formula & case & theory & remark & vertical emission energy for recombination of a valence band hole with the defect in charge state 0 [eV] & vertical valence-band-to-defect transition energy, initial charge +1 [eV] \\
\hline
baddeleyite (zirconium(IV) oxide) & As dopant on a Zr site ($\mathrm{As_{Zr}}$), μ$_{tot}$(q = +1) = 0 μB, μ$_{tot}$(q = 0) = 1 μB & HSE06 & one charge is never the lowest (negative U); the host also self-traps holes; such energies were too low in their lab check & 0.81 & 4.90 \\